DFT (r2SCAN) predicts that a Si dangling bond (backed by two O and one Si) with added CH3 near the interface of SiO2 on Si(001) (model 2) (at a depth of 0.9 Å in amorphous SiO₂ from interface 1) (remark: one site in one model; the defect moves or rebonds away from this site; the site was built around H, so may be tight; a lower structure may be missing; its depth differs with its charge; not checked against measurements) has a passivation reaction energy (negative if exothermic) exchanging atoms with graphite and H2 molecules (Fermi level at mid-gap of Si) of -1.18 eV and a passivation reaction energy (negative if exothermic) from CH4, releasing 1/2 H2 (Fermi level at mid-gap of Si) of 0.06 eV.